DFT results

Formula & Space group & System & Method & Remark & Result \\
\hline
ordered Hf$_{0.5}$Zr$_{0.5}$O$_{2}$ & Pc, No. 7 & C$_{\mathrm{O}}$–W$_{\mathrm{Hf}}$ pair, polar orthorhombic phase, Hf and Zr in alternate (001) planes, charge -1, spin 1/2, on the O site with 1 Hf and 2 Zr at a mean 2.11 Å, about C1 symmetry, nucleus: O with 1 W at 2.02 Å, 1 Zr at 2.15 Å and 1 Hf at 2.16 Å, 2.02 Å from the atom with the most spin & HSE06 hybrid DFT & - & ¹⁷O hyperfine coupling (A$_{xx}$ + A$_{yy}$ + A$_{zz}$)/3 1.25 MHz; anisotropic ¹⁷O hyperfine coupling constant b (A∥ = a + 2b) -5.02 MHz; eQV_zz/h at the ¹⁷O nucleus 2.58 MHz; EFG asymmetry parameter η 0.84; N↑ − N↓ in the atom's Voronoi cell 0.048 electrons; net p-electron spin within the atom's projector augmented-wave sphere 0.013 electrons \\
reaction Al(CH3CH(CH2)CH3)2I* → Al(CH3CH(CH2)CH3)I* + CH3CH(CH2)CH3* on Al/Cu-terminated θ-CuAl2(101) & - & - & RPBE//rev-vdW-DF2 & - & barrier height from the adsorbed reactant to the transition state 0.51 eV; energy of the activated complex relative to the reactant in the gas phase 0.32 eV \\
AlN (aluminum nitride) & - & O$_{\mathrm{N}}$–Ti$_{\mathrm{Al}}$ pair, charge 0, spin 1, about Cs symmetry, nucleus: O with 3 Al at 1.86 to 1.89 Å and 1 Ti at 2.16 Å, part of the defect, 2.16 Å from the atom with the most spin & r2SCAN on HSE06 geometries & in a test radical the isotropic part was over 25% off the all-electron value & ¹⁷O hyperfine coupling (A$_{xx}$ + A$_{yy}$ + A$_{zz}$)/3 -2.92 MHz; anisotropic ¹⁷O hyperfine coupling constant b (A∥ = a + 2b) 1.72 MHz \\
aqueous cleavage of the Si-N bond of Si(OSi(OH)3)(OH)2-NHSiH3 (a cluster model of nitride with silica on it) by H3PO4 with H3O⁺ & - & 3 more waters included explicitly, 1 mol dm⁻³ etchant with its components already associated, proceeds associatively & B3LYP-D4/C-PCM & this method missed its lab check; ωB97M-V's Si-N barriers are far below those from measured etch rates & rise in G at 25 °C evaluated between the same two points as the ωB97M-V barrier 5.9 kJ mol⁻¹ \\